r2SCAN+U predicts that BiMg2MnO6 (bismuth magnesium manganese oxide) [Cmcm] has a CBM effective mass of 12.00 m0.
r2SCAN+rVV10 predicts that Rb5AuSb2 (rubidium gold antimonide) [R-3m] has a CBM effective mass of 0.23 m0.
r2SCAN+rVV10 gives C3H4BrCdN3S [P21/c] a CBM effective mass of 1.40 m0.
r2SCAN+rVV10 gives KHCl2 [I4/mcm] a CBM effective mass of 0.43 m0.